We ran DFT-r2SCAN on Ba$_{12}$BiV$_7$O$_{30}$(O$_2$) (Cm) and found that its mass per unit volume is 5.40 g/cm³, its energy above the lowest-energy combination of other phases is 41 meV/atom and its crystal binding energy relative to isolated atoms is 5.85 eV per atom.
When Ba$_8$Ac$_2$In$_5$SbO$_{20}$ (Pmmm) is calculated with DFT-r2SCAN, the mass per unit volume is 6.95 g/cm³, the energy above the lowest-energy combination of other phases is 35 meV/atom and the crystal binding energy relative to isolated atoms is 5.15 eV per atom.
We ran HSE06+D3 on Sn2P2Se6 (R-3) and found that its formation energy per atom is -0.3 eV per atom.
When the (110) surface of Ba2LuBO2N2 (C2/m) is calculated with DFT-r2SCAN, the surface energy σ is 0.9 J m⁻².